{"compound": "Sn-substituted GaSb (F-43m, 3.12% Sn occupancy on the Ga site, 5.5×10²⁰ cm⁻³)", "system": "periodically repeated neutral impurity, at the pure host's r2SCAN+rVV10 lattice constants, SOC not included", "method": "LAK on r2SCAN geometries", "remark": "the same calculation in HSE06 missed its lab check; the sampled k-points may miss some valleys", "Fermi level above the valence band edge [eV]": 1.184, "rise of the absorption edge [eV]": 0.459, "optical effective mass of the electrons [m_e]": 0.181, "unscreened plasma energy [eV]": 2.04}
{"compound": "amorphous InGaO_x (In/Ga = 2/1)", "system": "Ga atom (bonded to 4 O; 3.46 Å from the defect) at an O vacancy (charge +2; the missing O was bonded to 1 In and 2 Ga; nearest metals Ga at 2.6 Å, In at 2.7 Å, In at 2.9 Å, Ga at 2.9 Å and Ga at 3.5 Å)", "method": "LAK on r2SCAN geometries", "remark": "such values missed their lab check; a learned potential made the glass; includes a lasting rearrangement of the glass; the sign means little, as η is near 1", "quadrupole coupling C_Q of ⁷¹Ga [MHz]": -16.5}
{"compound": "alpha-quartz GeO2", "space_group": "P3121", "system": "F on O's site next to Y on Ge's site, charge 0", "method": "r2SCAN", "Bader charge of O (one atom 4.3 Å from the defect's centre) [e]": -1.26}
{"compound": "an Al dangling bond (backed by three N) with added H near the interface of Si3N4 on the polar faces of Al0.25Ga0.75N", "system": "0.7 Å into the Al0.25Ga0.75N from interface 1, the metal face, (0001), of Al0.25Ga0.75N against Si3N4", "method": "r2SCAN", "remark": "one site in one model; this method missed its lab check", "Al-H bond length (charge state 0) [Å]": 1.594, "harmonic Al-H stretch wavenumber (charge state 0) [cm-1]": 1908, "anharmonic Al-H stretch wavenumber (charge state 0) [cm-1]": 1868, "harmonic Al-D stretch wavenumber (charge state 0) [cm-1]": 1373, "anharmonic Al-D stretch wavenumber (charge state 0) [cm-1]": 1353}
{"compound": "clean m-ZrO₂(1̄11)", "system": "surface O atom (bonded to 2 Zr, and to Si of the adsorbate; level with the adsorbate-free surface's top heavy atom) beside intact adsorbed SiH4, adsorption density 0.75 nm⁻²", "method": "r2SCAN on r2SCAN+rVV10 geometries", "remark": "at best metastable, as a reacted form is lower", "Bader charge of O (ground state) [e]": -1.45, "Bader charge of O (with the core hole, counting its charge) [e]": -0.88}
{"compound": "the gas-phase dissociative ionization e⁻ + AsH(NEt2)2 → AsH(NEt2) + NEt2⁺ (rearranged) + 2 e⁻", "method": "B2GP-PLYP-D3(BJ)//ωB97X-D3(BJ)", "remark": "not checked against measurements", "thermochemical threshold energy at 0 K [eV]": 7.29}
{"compound": "OsAl", "space_group": "Pm3̄m", "system": "vacancy-assisted gold migration, on the Os sublattice, in a pair with one Os vacancy", "method": "PBEsol on r2SCAN geometries", "remark": "the same calculation in r2SCAN missed its lab check; an upper bound", "activation energy of diffusion at a fixed vacancy concentration [eV]": 2.99}
{"compound": "the gas-phase ligand exchange Pt(MeCp)(CH3)3 + SiCl4 → Pt(MeCp)(CH3)2Cl + SiCl3CH3", "method": "ωB97M-V//ωB97X-D3(BJ)", "remark": "not checked against measurements; part of the path wasn't followed, so the barrier may be higher", "activation enthalpy at 298 K (from separated reactants, singlet path) [kJ/mol]": 165.6}
{"compound": "amorphous Si₄₆N₃₂C₂₆H₂₈ (SiCN:H, [H] = 21 at.%)", "system": "reaction Si-H + H2 → Si-H + H2 of one molecule with one Si-H bond, at one 1.46 Å bond picked as typical, with the attacked Si bonded to 1 H and 3 N, and the leaving H to 1 Si, with the molecule beside it, before it reacts", "method": "r2SCAN+rVV10", "remark": "the glass is a bond-switching model", "distance from the attacked Si to the leaving H [Å]": 1.46, "distance from the attacked Si to the molecule's attacking H [Å]": 3.53, "distance from the molecule's attacking H to the transferred H [Å]": 0.75, "distance from the leaving H to the transferred H [Å]": 2.53}
{"compound": "zinc-blende GaP", "space_group": "F-43m", "system": "interstitial H next to interstitial H, charge 0, D2d symmetry, atom: one of the defect's two H, with 1 H as neighbours", "method": "r2SCAN", "on-site force constant (stiffest axis, with all other atoms held) [eV/Å²]": 32.1, "on-site force constant (middle axis, with all other atoms held) [eV/Å²]": 1.99, "on-site force constant (softest axis, with all other atoms held) [eV/Å²]": 0.57, "harmonic zero-point energy with H less that with D [meV]": 59}
{"compound": "H-terminated Ge(111) (one H per surface Ge atom)", "system": "etch step (*Ge)SiI3 → *GeI + SiI2(g) (SiI2 leaving), periodic slab with a lateral area of 1.25 nm²", "method": "rev-vdW-DF2//r2SCAN+rVV10", "remark": "r2SCAN+rVV10 missed its lab check on desorption", "reaction energy (to the separated products) [eV]": 1.55, "desorption energy of the gaseous product [eV]": 0.71}
{"compound": "otherwise clean AlAs(110)", "system": "reaction PH2* → PH* + H* (decomposition of an adsorbed fragment; the group's H moves to a surface Al atom that is two bonds from its site, and its P atom bonds to a surface As atom that is three or more bonds from its site) at two bonded surface atoms (Al-PH2 and As-H), 1.36 nm² cell", "method": "transition-state theory on RPBE//r2SCAN+rVV10", "remark": "r2SCAN+rVV10 missed its lab check on barriers; a lower path may exist", "log10 of the rate constant of crossing the barrier in s⁻¹ (400 °C)": -0.2, "log10 of the rate constant of crossing the barrier in s⁻¹ (550 °C)": 2.0, "log10 of the rate constant of crossing the barrier in s⁻¹ (700 °C)": 3.6}
{"compound": "elementary step CH₃CH₂OH* → CH₃CHOH* + H* on Rh(111) precovered with 1.9 cyclopentadienyl groups per nm²", "system": "simulation cell of 1.57 nm² in the surface plane", "method": "harmonic transition-state theory on rev-vdW-DF2", "remark": "this method missed its lab check on clean surfaces' barriers", "log10 of the forward rate constant in s⁻¹ (200 °C)": 8.0, "log10 of the forward rate constant in s⁻¹ (300 °C)": 8.9, "log10 of the forward rate constant in s⁻¹ (400 °C)": 9.5, "log10 of the backward rate constant in s⁻¹ (300 °C, per site at unit coverages)": 7.3}
{"compound": "vapor-phase conversion of SnH₃(CH₃) and BH₃ into SnH₄ and BH₂CH₃ by exchange of ligands", "method": "PBE0-D3(BJ)//ωB97X-D3(BJ)", "remark": "not checked against measurements", "activation enthalpy at 298 K (from separated reactants, singlet path) [kJ/mol]": 22.4}
{"compound": "titanium aluminide", "space_group": "P4/mmm", "system": "freestanding 1.39-nm-thick (111)-oriented thin film, 6-atomic-layer film, indexed in the four-atom cell setting", "method": "RPBE on rescaled r2SCAN geometries", "remark": "not checked against measurements", "excess energy over the bulk crystal (0 K) [eV/atom]": 0.227, "excess energy per nominal surface area (0 K) [J/m²]": 1.54}
{"compound": "gas-phase dissociation Sb(OH)(OiPr)2⁺ → Sb(OiPr)2⁺ + OH", "method": "ωB97M-V//ωB97X-D3(BJ)", "remark": "not checked against measurements", "dissociation energy at 0 K [eV]": 1.62}
{"compound": "ClF₃-adsorbed hydroxylated wurtzite ZnO(0001) slab with 5.6 bridging OH/nm²", "system": "molecular adsorbate, areal density 0.92 nm⁻²", "method": "r2SCAN+rVV10", "remark": "partly dissociated, with a bond stretched by over 18%; the slab has an unscreened polarization field; at best metastable, as a reacted form is lower in r2SCAN+rVV10; a bond of the surface opens", "deformation energy of the surface [eV]": 1.48, "deformation energy of the adsorbate [eV]": 1.33, "interaction energy of the deformed adsorbate and surface [eV]": -4.86, "nonlocal dispersion term of the adsorption energy [eV]": -0.23, "zero-point energy change on adsorption [eV]": 0.01, "highest harmonic wavenumber of the adsorbate [cm-1]": 613}
{"compound": "PH₃ on the Al/Ru-terminated (110) surface of RuAl", "method": "rev-vdW-DF2", "remark": "this method missed its lab check on binding energies; some starts fell apart, so it may be short-lived", "harmonic free energy of adsorption at 10 Pa (200 °C) [eV]": -0.57, "harmonic free energy of adsorption at 10 Pa (300 °C) [eV]": -0.35, "harmonic free energy of adsorption at 10 Pa (400 °C) [eV]": -0.13}
{"compound": "the aqueous cleavage of the In-O bond of InCl2(H2O)-OIn(OH)2(H2O) (a cluster model of In2O3) by F⁻", "system": "3 further explicit waters, etchant at 1 mol/L, a path on which the metal first binds the new group", "method": "ωB97M-V/SMD//B3LYP-D4", "remark": "this method missed its lab check; the change with temperature is unreliable; the metal has fewer neighbors than in many solids, so may react far more easily than its film; the metal may hold too few waters; ωB97M-V's barriers on metals are below measured ones; forms with a further bridge, which can be much lower, were left out", "Gibbs energy barrier at 80 °C (largest rise from the reactants or any minimum reached first) [kJ/mol]": 42.0, "log10 of the Eyring rate per bond in s⁻¹ (80 °C, 1 mol/L of etchant)": 6.7}
{"compound": "gas-phase OA reaction Rh(C₂H₄)₂(acac) + HI → RhH(C₂H₄)₂(acac)I", "system": "acac: acetylacetonate", "method": "ωB97X-D3(BJ)", "remark": "a species has a lower, rearranged form", "I-H distance (broken bond, in the product) [Å]": 2.81, "I-H Mayer bond order (broken bond, in the product)": 0.02, "Rh-I distance (new bond in the product) [Å]": 2.60, "Rh-I Mayer bond order (new bond in the product)": 0.98, "Rh-H distance (new bond in the product) [Å]": 1.50, "Rh-H Mayer bond order (new bond in the product)": 0.86}
{"compound": "cadmium selenide", "space_group": "F4̄3m", "system": "under uniaxial tension along [100], all other stress components relaxed", "method": "r2SCAN", "remark": "past the first instability in r2SCAN", "shortest Cd-Se distance (among the unstrained crystal's neighbours, at the highest stress) [Å]": 2.94, "longest Cd-Se distance (among the unstrained crystal's neighbours, at the highest stress) [Å]": 2.94}
{"compound": "near-interface V_N, SiO₂ on the polar faces of GaN", "system": "in GaN, 5.9 Å from interface 2 (GaN (0001̄), N face, against SiO₂), 4 Ga neighbours", "method": "r2SCAN", "remark": "one site in one model; shallow levels aren't counted", "stable charge with the Fermi level at the VBM of GaN [e]": 1, "stable charge with the Fermi level at the CBM of GaN [e]": 0.00}
{"compound": "S vacancy near the interface of amorphous HfO₂ on monolayer MoS₂", "system": "1.5 Å into the monolayer MoS2 from interface 2, total charge +1, reaction: H in the S vacancy → the vacancy + H on a nearby anion", "method": "r2SCAN+rVV10 + harmonic transition-state theory", "remark": "one path at one site in one model; the products have a lower arrangement; only H's modes are counted; no tunnelling; not checked against measurements", "kinetic isotope effect on the reverse rate, hydrogen over deuterium (at 125 °C)": 2.9, "kinetic isotope effect on the reverse rate, hydrogen over deuterium (at 400 °C)": 2.0}
{"compound": "nitrogen substituting for oxygen near the interface of amorphous SiO₂ on amorphous InGaZnO₄", "system": "at a depth of 5.5 Å in amorphous SiO₂ from interface 1, 2-fold coordinated by Si", "method": "HSE06", "remark": "one site in one model; includes a wider rearrangement of the stack; not converged with the cell's size; an unsure charge correction; this method missed its lab check", "transition level above valence band of amorphous InGaZnO4 (+5/+3) [eV]": 0.32, "transition level below conduction band of amorphous InGaZnO4 (+5/+3) [eV]": 2.31, "transition level above valence band of amorphous SiO2 (+5/+3) [eV]": 1.06, "transition level below conduction band of amorphous SiO2 (+5/+3) [eV]": 6.41, "transition level above valence band of amorphous InGaZnO4 (+3/+2) [eV]": 1.09, "transition level below conduction band of amorphous InGaZnO4 (+3/+2) [eV]": 1.53}
{"compound": "orthorhombic Hf₀.₅Zr₀.₅O₂(100)/amorphous SiO₂ stack", "system": "Zr atom (bonded to 6 O at 2.08 to 2.23 Å and 1 Cl at 2.52 Å; bonded to the added Cl; 1.5 Å into the orthorhombic Hf0.5Zr0.5O2 from the interface) at an O vacancy with added Cl (charge -1; 0.1 Å into the amorphous SiO2 from the interface) in a stack", "method": "r2SCAN ΔSCF on HSE06 geometries", "remark": "atoms' shifts narrowly missed their lab check; one small model of the interface; the alloy is an ordered stand-in; includes a wider rearrangement of the stack; atoms move off their sites", "core-level Zr 3d binding-energy shift (relative to the mean line inside the orthorhombic Hf0.5Zr0.5O2 without the defect) [eV]": -0.01}
{"compound": "Al(iPr-amd) adsorbed on Al-terminated Ni2Al3(10-11)", "system": "iPr-amd: N,N'-diisopropylacetamidinate", "method": "RPBE//rev-vdW-DF2", "remark": "the same calculation in rev-vdW-DF2 missed its lab check", "formation energy (against Al(s), CH4(g), NH3(g) and H2(g)) [eV]": 8.25}
{"compound": "aqueous equilibrium [Hf(OH)4(H2O)2] + H3P2O7⁻ + H⁺ ⇌ [Hf(H2P2O7)(OH)2(H2O)4]", "system": "ligand, in any protonation state: pyrophosphate", "method": "PBE0-D3(BJ)/SMD//B3LYP-D4 with no outer waters and a literature proton hydration energy", "remark": "not checked against measurements, and ωB97M-V/SMD's mean absolute error on binding constants is 9.3 log units", "log10 of the equilibrium constant at 25 °C": 18.5}
{"compound": "Al-doped monoclinic Hf₀.₂₅Zr₀.₇₅O₂ (P21/c) with Al on 12.5% of cation sites and charge-compensating vacancies on 3.12% of O sites", "system": "fully relaxed, single Zr₂₁Hf₇Al₄O₆₂ SQS", "method": "PBEsol", "remark": "not checked against measurements", "shortest edge of the pseudocubic cell [Å]": 5.045, "middle edge of the pseudocubic cell [Å]": 5.168, "longest edge of the pseudocubic cell [Å]": 5.223}
{"compound": "indium phosphide", "space_group": "F4̄3m", "system": "N substituting for P at the In core of a 30° Shockley partial, Burgers vector 1/6⟨112⟩, line along ⟨110⟩, glide plane (111), core structure: glide set, with its core atoms paired along the line, one defect per 16.7 Å of line", "method": "dielectric-dependent r2SCAN hybrid on r2SCAN geometries", "remark": "the same calculation in r2SCAN missed its lab check in Si", "binding energy to the dislocation (positive if they attract, charge 0) [eV]": 0.37}
{"compound": "amorphous 1:3:2 indium-gallium-zinc oxide", "system": "O atom (bonded to 1 In, 2 Ga and 1 Zn at 1.85 to 2.42 Å), undefected host, quenched structure no. 8", "method": "LAK on r2SCAN geometries", "remark": "such values missed their lab check; a learned potential made the glass", "quadrupole coupling C_Q of ¹⁷O [MHz]": 2.76}
{"compound": "InGaZnO₄ (amorphous, surface OH: 6.9 nm⁻²)", "system": "band of the bend of OH bonded to two Zn (mixed with the bend of OH bonded to Ga; the higher in wavenumber of 2 such; one mode per cell) at the reacting site after the step O-H* + AlMe3 → O-AlMe2* + CH4, lateral cell size 1.2 nm²", "method": "r2SCAN+rVV10", "remark": "one small patch, and a learned potential made the glass; the product may have lower forms", "share of the named motion in the band [%]": 51}
{"compound": "hydroxylated (0001) surface of hexagonal La₂O₃ with 10.0 OH groups per nm²", "system": "N atom (in C6H17HfN2O; bonded to 2 C and Hf; accepting an H bond from O; one of 2 alike) of the adsorbed product of the step O-Hf(NEtMe)3* + H2O → O-Hf(NEtMe)2(OH)* + HNEtMe (earlier: Hf(NEtMe)4 binds at O-H and loses NEtMe as HNEtMe), adsorption density 0.83 nm⁻²", "method": "PBEsol ΔSCF on r2SCAN+rVV10 geometries", "remark": "its lab check passed, but had no case like this; one of several forms of this termination; the surface is metastable, as it has a lower form; the product may have lower forms; a little less sure, as it converged slowly", "core-level N 1s binding energy (from the vacuum level of the adsorbate-free surface, calibrated to one measured line) [eV]": 401.10}